First-principles data

Within rMS-RPBEl, a (001)-cut slab of Nb (about 14 Å thick, with Ta for the outermost Nb) is found to have a D(E) averaged from about 0.2 eV below to about 0.2 eV above EF of 1.105 states/eV per atom.

OsMnVTa (space group I4/mmm) was studied in LAK, where its calculated E_gap equals 0.00 eV.

Within vdW-DF-C09, Ni2PdCo (space group P-6m2) is found to have a calculated E_gap of 0.00 eV.

Br substituting for Te (site 1 of 6) in a sheet of Sc2BiSbTe6 (1 in 12) was studied in DFT (r2SCAN), where its calculated largest energy gap near the Fermi level equals 1.218 eV and its calculated E_LUMO − E_HOMO equals 0.000 eV.

Au on the Rh site (Au_Rh) (next to 2 Al and 10 Rh) in AlRh7 (space group Fm-3m) (1 in 28) was studied in hybrid DFT (HSE06) (remark: doubtful), where its energy of substitution equals 0.79 eV.

Within DFT-PBEsol, SnAgFrCl5F (space group P1) is found to have a me* of 0.82 mₑ.

ordered Hf0.75Ti0.25Se2 (space group R-3m) was studied in rev-vdW-DF2, where its D(E) averaged from about 0.4 eV below to about 0.4 eV above EF equals 0.195 states/eV per atom.

CuZr3P (space group Cmcm) was studied in DFT (r2SCAN), where its volume per atom equals 19.7 A^3/atom.

a BiY4Mg3(11-20) slab (space group R-3m) (10.6 Å film) was studied in DFT (r2SCAN), where its E_surf equals 0.89 J/m^2.

Within PET-OMat-S (machine-learned potential), a neutral Ag-site vacancy (V_Ag) (site 2 of 5) in Ag10LaSr (space group Pmmm) (24-atom cell, from the pure elements) is found to have a defect formation energy of 0.72 eV.

Within DFT (r2SCAN), the (11-20) surface of Be2Hf (space group P6/mmm) (11.3 Å film) is found to have a D(E) averaged from about 0.2 eV below to about 0.2 eV above EF of 0.817 states/eV per atom.

an Al2IrTi(100) slab (space group I-4m2) (7.8 Å film) was studied in DFT (r2SCAN), where its nearest-neighbor distance averaged over all atoms equals 2.565 angstrom, its vertical distance between the film's topmost and bottommost nuclei equals 6.021 angstrom and its minimum atomic pair distance r_min equals 2.500 angstrom.

Within DFT (r2SCAN), Mg5PdCu4 (space group P4/mmm) is found to have a D(E) averaged from about 0.2 eV below to about 0.2 eV above EF of 0.327 states/eV per atom.

Within DFT (r2SCAN), Ge substituting for Si (site 5 of 5) in TaW4Si10 (space group I4/mmm) (10% Ge) is found to have a unit cell dimension a of 3.230 angstrom, a lattice constant c of 39.61 angstrom, an average distance from the impurity site to the 10 nearest atoms of 2.699 angstrom and a per-atom volume change ΔV/V0 of 1.154 %.

Ni substituting for Ti in LiNbO3-type ZnTiO3 (space group R3c) (1 in 8) was studied in hybrid DFT (HSE06), where its energy of substitution equals 8.43 eV.

Within mBEEF, I substituting for Te (site 3 of 4) in NbMo2Se2Te4 (space group P3m1) (1 in 16) (remark: doubtful: it includes the strain energy of another functional's geometry) is found to have an energy of substitution of 0.91 eV.

Within TASK, InAlGaAs2Sb (space group P1) is found to have a me* of 0.09 mₑ.

PdSrSi (space group P2_13) was studied in SCAN+rVV10, where its D(E) averaged from about 0.4 eV below to about 0.4 eV above EF equals 0.285 states/eV per atom.

As on the S site (As_S) in Sn2ZrS6 (space group P-31m) (1 in 18) was studied in r²SCAN+D3(BJ), where its energy of substitution equals 2.19 eV.

Sn4SSe7 (space group Cm) was studied in PET-OMat-S+D3(BJ) (machine-learned potential), where its E_form equals -0.40 eV atom⁻¹.

a Bi2Ti6P(10-10) slab (space group P-62m) (12.5 Å film) was studied in DFT-PBEsol, where its calculated E_gap equals 0.00 eV.

Within DFT (r2SCAN), a Zr6C5(110) slab (space group C2/m) (14.2 Å film) is found to have a nearest-neighbor distance averaged over all atoms of 2.222 angstrom, a vertical distance between the film's topmost and bottommost nuclei of 13.27 angstrom and a minimum atomic pair distance r_min of 2.114 angstrom.

Within hybrid DFT (HSE06), an AgAuLaGe2(100) slab (space group I-4m2) (6.5 Å film) is found to have a calculated E_gap of 0.00 eV.

Within MS-B86bl, Br on the vanadium site (Br_V) (site 1 of 3) in V5Ba5O14 (space group P-3m1) (1 in 5) is found to have a D(E) averaged from about 0.4 eV below to about 0.4 eV above EF of 0.322 states/eV per atom, a spin polarization P close to the Fermi level of 58.60 %, a total spin moment per cell of 1 μ_B and a highest spin magnetic moment among all atomic sites of 0.334 μ_B.

Within DFT (r2SCAN), a neutral Pt vacancy (site 2 of 3) in Ba2Pt5Ga4 (space group Fmmm) (33-atom cell) is found to have a D(E) averaged from about 0.4 eV below to about 0.4 eV above EF of 0.395 states/eV per atom.

A neutral Ca-site vacancy (V_Ca) in Ga4CoCa (space group Pmma) (24-atom cell, from the pure elements) was studied in DFT-PBEsol, where its defect formation energy equals 2.81 eV.

Within WC, neutral O in an interstitial position (O_i) in Sn3SrCs4Se9 (space group R3) (34-atom cell, from the pure elements) (remark: doubtful: it includes the strain energy of another functional's geometry) is found to have a defect formation energy of -0.67 eV.

A neutral Ni vacancy in ScCo2NiC (space group P4/mmm) (30-atom cell, from the pure elements) was studied in optB88-vdW (remark: doubtful: it includes the strain energy of another functional's geometry), where its defect formation energy equals -0.14 eV.

Within DFT (r2SCAN), a Pt6Cr2B(111) slab (space group Fm-3m) (9.2 Å film) is found to have a D(E) averaged from about 0.2 eV below to about 0.2 eV above EF of 1.034 states/eV per atom, a spin polarization P close to the Fermi level of 42.23 % and a highest spin magnetic moment among all atomic sites of 3.762 μ_B.

Within DFT-PBEsol, a neutral Sn antisite on the Pd site (Sn_Pd) (site 2 of 5) in Sn3Pd12Nb (space group P4/mmm) (32-atom cell) is found to have a D(E) averaged from about 0.4 eV below to about 0.4 eV above EF of 0.479 states/eV per atom.

A (010)-cut slab of MnAg3F7 (about 11 Å thick (on the ordered crystal's own axes)) was studied in DFT-PBEsol, where its unit cell dimension a equals 5.922 angstrom, its unit cell dimension b equals 7.323 angstrom, its nearest-neighbor distance averaged over all atoms equals 1.956 angstrom and its separation of the outermost nuclei along the surface normal equals 9.892 angstrom.

Within DFT (r2SCAN), the (010) surface of Ga5PAs3Sb (space group Cm) (4.0 Å film) is found to have a calculated lowest direct band-gap energy E_dir of 1.956 eV.